- AlIn$_2$ScN$_4$ in Amm2, no. 38, $\mathrm{Zr_{Sc}}$ defect, 1-in-4 replacement: DFT-HSE06 computed widest gap in the density of states around E$_F$ 2.144 eV, computed electronic gap between occupied and empty levels 0.000 eV
- AlCo$_2$Ta$_2$Sb(110) in I$\bar{4}$2d, no. 122, t$_{film}$ = 4.1 Å: HSEsol+SOC (remark: doubtful: it includes the strain energy of another functional's geometry) E$_{surf}$ 2.55 J/m2
- Al$_5$Ga$_3$N$_4$P$_4$ in Pm, no. 6, neutral $\mathrm{V_{Ga}}$ defect (next to 3 N), supercell size: 32 atoms, reference: pure elements: vdW-DF3-opt2 (remark: doubtful: it includes the strain energy of another functional's geometry) ΔE$_f$ 3.49 eV
- Pd$_3$RhTe$_6$ in R3, no. 146: DFT-r2SCAN (remark: doubtful) near-Fermi-level density of states (DOS, window half-width ≈ 0.4 eV) 0.464 states/eV per atom